First-principles data

compound	system	functional	remark	net growth per cycle of iridium at a deposition temperature of 300 °C [atoms/nm²]
thermal Ir ALD on Ir(111) using Ir(EtCp)(CO)2 followed by O₂	doses: 10 Pa for 2 s then 100 Pa for 10 s, with 5 s purges	a mean-field microkinetic model on r2SCAN+rVV10//rev-vdW-DF2 (worse than guessing on published processes)	this model missed its lab check; the precursor already loosens a ligand as it lands; the model has no sink for the precursor's carbon, so any that stays limits growth; self-limited growth, with solid C favoured; not yet steady	0.26